Simulation summary

tin lead oxide (Sn5Pb3O12) (space group P1) | GGA-PBEsol | arithmetic mean of the Voigt and Reuss shear moduli: 40.70 GPa | Young's modulus (Voigt–Reuss–Hill average): 105.2 GPa | frequency of the highest optical mode at Γ in the computed cell: 603.2 cm^-1 | Pb2O3–Sn2O3 mixing energy (P21/c endmembers as reference): 56.57 meV atom⁻¹ | Poisson's ratio (Hill): 0.292 | polycrystalline longitudinal elastic wave velocity vl: 4.162 km s⁻¹